Computed values

| formula | space group | case | method | remark | E_vac − E_CBM [eV] |
|---|---|---|---|---|---|
| SnPbTe2 | Amm2 | 2D sheet, 1 layer thick | PBEsol | doubtful | 3.3 |
| Pd2S3 | Pmmn | sheet, 1 layer | vdW-DF-cx | - | 4.6 |
| Ca2SrTe3(001) | Immm | slab thickness = 13.6 Å | r²SCAN | - | 2.9 |
| Sb6S4Te5 | Cm | 2D sheet, 2-layer slab | r2SCAN+rVV10+SOC | doubtful | 4.5 |
| Ca2PF(010) | Pmmn | slab thickness = 4.2 Å | LDA | - | 1.3 |
| CaBa2S3(100) | Immm | slab thickness = 4.3 Å | N12-SX | - | 1.5 |
| Ga2InAs3(110) | C2221 | slab thickness = 11.0 Å | PBEsol | - | 3.9 |
| CuGeO3 | - | neutral vacancy on the Ge sublattice (V(Ge)) in a sheet, 30-atom supercell | r2SCAN+rVV10 | not the ground state; doubtful | 6.5 |
| Sn3MgO4 | C2/m | 2D sheet, 2-layer slab | LDA | - | 3.1 |
| WZnO4 | - | film, in (001) orientation,, t_film ≈ 8 Å, surface ∥ parent {101}_tet, S replacing the outermost O | PBEsol | - | 5.5 |
| pyrite-type MgO2(110) | - | slab thickness = 5.1 Å | PBEsol | - | 2.7 |
| La2PbI2 | P-3m1 | sheet, 3 layers | LDA | - | 4.6 |
| TiZnO3(110) | P-1 | slab thickness = 11.7 Å | optB86b-vdW | - | 3.3 |
| VTa2O6(010) | C2/m | slab thickness = 5.6 Å | r2SCAN+rVV10 | - | 2.5 |
| HgGa4P4Se | R3m | (11-20) surface, 7.8 Å film | HISS+SOC | - | 3.8 |
| ordered Mg0.4Cd0.6Se0.6Te0.4(11-20) | R3m | slab thickness = 6.6 Å | HSE06 | - | 3.5 |